Calculated properties

With r²SCAN+rVV10, we obtain for tetragonal La₃AsP₂ [I4/mmm] a 450 nm reflectance of 31 %, a 550 nm reflectance of 31 %, a 633 nm reflectance of 34 % and a 650 nm reflectance of 34 %.
Calculations on rhombohedral BaHg(SeO₄)₂ [R-3] with r2SCAN meta-GGA yield an E_f of -1.2 eV atom⁻¹.